{"compound": "AsSbSeTe2", "space_group": "#156", "method": "r²SCAN+rVV10", "magnetic moment per atom [μ_B/atom]": 0.00}
{"compound": "Al5Mn7Ni4", "space_group": "#215", "method": "r²SCAN, Reuss's bound at 300 K", "bulk modulus in the Reuss approximation at T = 300 K from the r2SCAN meta-GGA [GPa]": 112.8}